DFT results

## interstitial O near the interface of amorphous HfO2 on amorphous SiO2, 1.3 Å into the amorphous HfO2 from interface 1, bonded to 3 Hf at charge +1, bonded to 1 Hf + 1 Si at charge -2
HSE results
remark: one site in one model; the defect moves or rebonds away from this site
total spin magnetic moment (q = +1): 1 Bohr magnetons
shortest bond distance from the O atom, to a neighbouring Hf, charge state +1: 2.062 Å
IAO charge on the oxygen atom (q = +1): -0.80 e
Hirshfeld spin on the main spin-bearing atom, O, q = +1: 0.52 Bohr magnetons

## H at an interstitial site near the interface between the MoS2 monolayer and its amorphous Al2O3 overlayer, d = 6.5 Å from interface 1 into a-Al2O3, bonding: 1 O (q = +1), 2 Al (q = -1)
HSE06+D3(BJ) results
remark: one site in one model
total spin magnetic moment (q = +1): 0.00 Bohr magnetons
shortest bond distance from the H atom, to a neighbouring O, charge state +1: 1.018 Å
IAO charge on the hydrogen atom (q = +1): 0.38 e

## near-interface Zn_Si in an a-SiO2/a-InGaZnO4 stack, layer: amorphous SiO2, distance from interface 1: 1.1 Å, bonded atoms: 4 O
HSE results
remark: one site in one model
total spin magnetic moment (q = +1): 1 Bohr magnetons
shortest bond distance from the Zn atom, to a neighbouring O, charge state +1: 1.791 Å
IAO charge on the zinc atom (q = +1): 1.49 e
Hirshfeld spin on the main spin-bearing atom, O, q = +1: 0.62 Bohr magnetons

## O vacancy plus added H and F near the interface between amorphous HfO2 and the amorphous InGaZnO4 beneath it, within non-crystalline HfO2, 0.0 Å from interface no. 1
HSE results
remark: one site in one model
total spin magnetic moment (q = +2): 0.00 Bohr magnetons

## H interstitial near the Ge(001) interface with SiO2, 4.2 Å into the Ge from interface 2, bonded to 2 Ge at charge +1, bonded to 1 Ge at charge -1
HSE results
remark: one site in one model
total spin magnetic moment (q = 0): 1 Bohr magnetons
shortest bond distance from the H atom, to a neighbouring Ge, charge state 0: 1.688 Å
IAO charge on the hydrogen atom (q = 0): -0.07 e
Hirshfeld spin on the main spin-bearing atom, Ge, q = 0: 0.26 Bohr magnetons

## missing nitrogen atom near the interface of Al0.5Ga0.5N coherently grown on GaN(0001), 1.6 Å deep in GaN from interface 1, the Ga-polar (0001) face of GaN in contact with Al0.5Ga0.5N, 4-fold Ga coordinated
HSE results
remark: one site in one model
total spin magnetic moment (q = +2): 1 Bohr magnetons
closest Ga–Ga distance across the vacancy at charge +2: 3.51 Å
Hirshfeld spin on the main spin-bearing atom, Ga, q = +2: 0.15 Bohr magnetons

## interstitial O near the interface of amorphous ZrO2 on amorphous SiO2, 0.4 Å into the amorphous ZrO2 from interface 1, bonded to 1 O + 1 Zr at charge +2, bonded to 1 Si + 1 Zr at charge -2
HSE results
remark: one site in one model
total spin magnetic moment (q = +1): 1 Bohr magnetons
d_min of the O atom (bond to O, q = +1): 1.301 Å
IAO charge on the oxygen atom (q = +1): -0.14 e
Hirshfeld spin on the main spin-bearing atom, O, q = +1: 0.53 Bohr magnetons

## single Cl atom on free-standing 1L h-BN with a one-ring hexavacancy, at its landing spot on the sheet
RPBE-D3(0) on r2SCAN+rVV10 geometries results
total magnetization: 1 Bohr magnetons

## N dangling bond backed by two Si in which O replaces the N, close to the interface of Si3N4 and the polar faces of Al0.25Ga0.75N, 1.8 Å into amorphous Si3N4 from interface 2 (N face, (000-1), of Al0.25Ga0.75N)
HSE results
remark: one site in one model
total spin magnetic moment (q = 0): 0.00 Bohr magnetons
shortest bond distance from the O atom, to a neighbouring Si, charge state 0: 1.681 Å
IAO charge on the oxygen atom (q = 0): -0.87 e

## single Br atom on free-standing 1L h-BN with a single B vacancy rimmed by 3 substitutional O atoms, saddle-point configuration for penetration
HSE06-D3(BJ) on r2SCAN+rVV10 geometries results
remark: bonds of the sheet break open
total magnetization: 1 Bohr magnetons
calculated Γ-point energy gap Eg in a supercell with 71 sheet atoms: 2.77 eV

## near-interface H_i at the GaAs(110)/HfO2 interface, 0.2 Å into the GaAs from interface 2, the lower (110) face of GaAs against HfO2, bonded to 1 O at charge +1, bonded to 2 Hf at charge -1
HSE results
remark: one site in one model; its depth differs with its charge
total spin magnetic moment (q = -1): 0.00 Bohr magnetons
shortest bond distance from the H atom, to a neighbouring Hf, charge state -1: 2.020 Å
IAO charge on the hydrogen atom (q = -1): -0.29 e

## F-decorated V_N near the interface between SiO2 and the polar GaN surfaces, 3.9 Å deep in GaN, interface 1, Ga-face (0001) GaN/SiO2
HSE results
remark: one site in one model
total spin magnetic moment (q = 0): 0.00 Bohr magnetons
shortest bond distance from the F atom, to a neighbouring Ga, charge state 0: 1.895 Å
IAO charge on the fluorine atom (q = 0): -0.46 e

## tungsten atom replacing tellurium in a free-standing 2H-MoTe2 monolayer
HSE results
remark: such sites, shapes and spins missed their lab check
net magnetic moment from spin at q = +2: 0.0 Bohr magnetons
separation between the W atom and its closest neighbour, Mo, for q = +2: 2.45 Å
Bader charge of the W atom in charge state +2: 0.30 e
net magnetic moment from spin at q = +1: 1 Bohr magnetons
separation between the W atom and its closest neighbour, Mo, for q = +1: 2.51 Å
Bader charge of the W atom in charge state +1: 0.33 e

## H at an interstitial site near the interface between the MoS2 monolayer and its amorphous SiO2 overlayer, site 0.4 Å deep in the MoS2 monolayer from interface 2, bound to 1 O (charge +1) or to 1 S (charge -1)
HSE06+D3(BJ) results
remark: one site in one model
total spin magnetic moment (q = 0): 1 Bohr magnetons
shortest bond distance from the H atom, to a neighbouring S, charge state 0: 1.375 Å
IAO charge on the hydrogen atom (q = 0): 0.10 e
Hirshfeld spin on the main spin-bearing atom, Mo, q = 0: 0.69 Bohr magnetons

## C substituting for Si, plus added H, near the SiO2/Si(001) interface in structural model 3, distance from interface 1 into the Si: 3.6 Å
HSE results
remark: one site in one model
total spin magnetic moment (q = -1): 0.00 Bohr magnetons

## a regular As-As bond with added O near the interface of Al2O3 on As-terminated GaAs(001), 1.0 Å into the GaAs from interface 1, the upper As-terminated (001) face of GaAs against Al2O3
HSE results
remark: one site in one model; the passivant doesn't stay bonded at the defect; the defect moves or rebonds away from this site
total spin magnetic moment (q = -1): 1 Bohr magnetons
shortest bond distance from the O atom, to a neighbouring Al, charge state -1: 1.696 Å
IAO charge on the oxygen atom (q = -1): -0.89 e
Hirshfeld spin on the main spin-bearing atom, As, q = -1: 0.41 Bohr magnetons